DFT results

We ran HSE06 + spin-orbit coupling on holes in Rb2Cr2O7 (C2/c) (remark: The holes are so heavy that they may hop rather than move in bands, which the calculation assumes) and found that its S at carrier concentration 1e+18 cm⁻³ and T = 900 K is 867 uV/K, its S at carrier concentration 1e+19 cm⁻³ and T = 900 K is 669 uV/K, its S at carrier concentration 1e+20 cm⁻³ and T = 900 K is 470 uV/K and its S at carrier concentration 1e+21 cm⁻³ and T = 900 K is 271 uV/K.